Simulation summary

a-InGaZnO4 obtained at a quenching rate of 270 K ps⁻¹, Zn atom (bonded to 4 O and 1 H; to 4 O without the defect; 2.21 Å from the defect) at an O vacancy holding one H (charge -1; as H on metal; the missing O was bonded to 1 In, 1 Ga and 2 Zn; nearest metals Ga at 1.7 Å, Zn at 1.9 Å, In at 2.1 Å, Zn at 2.2 Å and Zn at 3.4 Å); LAK on r²SCAN geometries (remark: such values missed their lab check; a learned potential made the glass; metals trap two of the electrons, and in HSE06 such forms are almost never as stable as charge +1); ⁶⁷Zn NMR quadrupolar coupling parameter C_Q: 20.3 MHz
extra La atom in organosilicate low-k glass (SiCOH) with one methyl group bonded to each Si, q = +1 e, averaged over the simulation cells; PBEsol on r²SCAN geometries (remark: not checked against measurements; the glass is a bond-switching model; a saddle is unconfirmed; a lower path may be missing; charge or spin leaves the guest in some cells); Em (10 Å, from lowest-energy site): 2.97 eV
am-HfO2 with a surface F concentration of 6.7 at./nm², C atom (bonded to 3 H and Si; one of 6 alike) of intact adsorbed SiMe3(NHSiMe3), coverage 0.84 × 10¹⁴ cm⁻²; HSE06 ΔSCF on r²SCAN+rVV10 geometries (remark: its lab check passed, but had no case like this; one small patch, and a learned potential made the glass; the surface is metastable, as it has a lower form); binding energy Eb of the carbon 1s level with respect to the vacuum level of the surface without adsorbates (calibrated to one measured line): 289.87 eV
amorphous In-Ga-Zn oxide (In:Ga:Zn = 2:3:1), O atom (bonded to 1 In, 1 Ga and 1 Zn at 1.83 to 2.10 Å), defect-free, quenched sample 5; r²SCAN with semicore states (remark: such values missed their lab check; a learned potential made the glass); ¹⁷O QCC (C_Q): 4.68 MHz
Si(100)-(2×1):H with one H per dimer atom, etch step H2O2(g) → H2O (near the surface, with no covalent bond to it) + O (on the site's neighbour Si and a further Si), with the surface's Si-Si parted (the first reaction of H2O2 near the Si-Si back bond of (*Si)2(*SiH)SiH; biaxially strained by -2%), periodic slab with a lateral area of 1.14 nm²; r²SCAN+rVV10 (remark: this method missed its lab check on barriers; a structure isn't fully relaxed; another bond may react more easily); reverse activation barrier: 2.90 eV
alpha-aluminum oxide, lanthanum-on-aluminum substitution complexed with a silicon-on-aluminum substitution, charge 0, spin 1/2, about C1 symmetry, nucleus: O with 1 Si at 1.69 Å and 3 Al at 1.89 to 2.10 Å, 1.69 Å from the atom with the most spin; hybrid DFT (HSE06) (remark: this charge is never the stable one); a_iso(¹⁷O): -50.9 MHz; uniaxial hyperfine constant b of the oxygen-17 nucleus (A∥ = a + 2b): -5.29 MHz; Voronoi spin population of the atom: 0.032 electrons; net s-electron spin within the atom's projector augmented-wave sphere: 0.005 electrons; Np↑ − Np↓ in the atom's PAW sphere: 0.021 electrons
4H-silicon carbide, boron-on-silicon substitution complexed with a vanadium-on-silicon substitution, lowest-energy configuration for each charge state; hybrid DFT (HSE06) (remark: not checked against measurements); lowest principal elastic dipole moment at charge -1 and EF = Ev (positive sign: defect expands the lattice): -5.6 eV; elastic dipole P_mid (intermediate eigenvalue, positive for outward expansion of the crystal), charge -1, EF = VBM: -4.1 eV; most positive principal value of the elastic dipole tensor for charge state -1, Fermi level pinned at the VBM (positive for an expansive defect): -2.3 eV
Si0.5Ge0.5(100)-p(2×2) buckled dimers + 13.1 O/nm² (adsorbed on the bare surface), lateral cell area of 1.23 nm²; RPBE//r²SCAN+rVV10 (remark: a rebuilt layer, which a real surface needn't reach; one random arrangement of the alloy; r2SCAN+rVV10 missed its lab check on level shifts); shift of the vacuum level from the unmodified surface, relative to the potential deep in the slab: -0.49 eV